Calculated properties

crystal & symmetry & case & functional & remark & result & measured \\
\hline
trigonal TiPtSe$_{4}$ & P$\bar{3}$m1 & neutral Se monovacancy (next to 3 Ti), 24-atom simulation cell & r2SCAN+rVV10 & - & mean density of states in a window of roughly ±0.4 eV centred on E$_{F}$ 0.393 states/eV per atom & - \\
hexagonal ThNiIn & P$\bar{6}$2m & - & r2SCAN+SOC & - & mean density of states in a window of roughly ±0.4 eV centred on E$_{F}$ 0.570 states/eV per atom & - \\
Ru2Al3 & I4/mmm & neutral Al-on-Ru antisite, 25-atom cell & LAK & - & mean density of states in a window of roughly ±0.4 eV centred on E$_{F}$ 0.279 states/eV per atom & - \\
Nb2AsP & Imm2 & - & DFT-r2SCAN & - & mean density of states in a window of roughly ±0.4 eV centred on E$_{F}$ 0.246 states/eV per atom & - \\
monoclinic CoPt$_{2}$NiSi$_{4}$ & Pm & Au at the Ni position, 1 in every 4 substituted & DFT-r2SCAN & - & mean density of states in a window of roughly ±0.4 eV centred on E$_{F}$ 0.284 states/eV per atom & - \\
orthorhombic TaNbAl$_{6}$ & Cmmm & W at the Nb position, 1-in-4 doping, with -0.75% equibiaxial strain parallel to (010), a {001} plane of the underlying tetragonal lattice & optB88-vdW & - & mean density of states in a window of roughly ±0.4 eV centred on E$_{F}$ 0.173 states/eV per atom & - \\
tetragonal YNi$_{2}$Si$_{2}$ & I4/mmm & Al at the Si position, 1 in every 10 substituted & DFT-PBEsol & - & mean density of states in a window of roughly ±0.4 eV centred on E$_{F}$ 0.613 states/eV per atom & - \\
NiFe2Co & P-6m2 & - & DFT-r2SCAN & - & mean density of states in a window of roughly ±0.4 eV centred on E$_{F}$ 1.014 states/eV per atom; spin polarization near E$_{F}$ -73.03 %; largest atomic spin magnetic moment 2.773 μB & - \\
orthorhombic TiCuAl$_{4}$ & Cmmm & - & SCAN & - & mean density of states in a window of roughly ±0.4 eV centred on E$_{F}$ 0.420 states/eV per atom & - \\
HfZr2N3 & P-3m1 & - & r2SCAN+rVV10 & - & mean density of states in a window of roughly ±0.4 eV centred on E$_{F}$ 0.253 states/eV per atom & - \\
jacobsite (MnFe$_{2}$O$_{4}$) & - & - & DFT-PBEsol & not the ground state & mean density of states in a window of roughly ±0.4 eV centred on E$_{F}$ 1.036 states/eV per atom; spin polarization near E$_{F}$ -4.34 %; largest atomic spin magnetic moment 3.631 μB & ordered moment = 4.6 μB (spinel, for Mn, 4.2 K, tetrahedral A site, neutron diffraction) \\
Hf4ZrC5 & R-3m & neutral C vacancy (site 1 of 3), 30-atom cell & DFT-PBE & - & mean density of states in a window of roughly ±0.4 eV centred on E$_{F}$ 0.154 states/eV per atom & - \\
TiTa2N3 & I4/mmm & neutral Ti-on-Ta antisite, 30-atom cell & DFT-r2SCAN & - & mean density of states in a window of roughly ±0.4 eV centred on E$_{F}$ 0.403 states/eV per atom & - \\
orthorhombic HfTi$_{2}$N$_{3}$ & Immm & - & DFT-PBE & - & mean density of states in a window of roughly ±0.4 eV centred on E$_{F}$ 0.420 states/eV per atom & - \\
orthorhombic WVS4 & Pmmn, no. 59 & - & DFT (LDA) & - & mean density of states in a window of roughly ±0.4 eV centred on E$_{F}$ 0.456 states/eV per atom & - \\
CuAl3 & C2/m & - & DFT-r2SCAN & - & mean density of states in a window of roughly ±0.4 eV centred on E$_{F}$ 0.320 states/eV per atom & - \\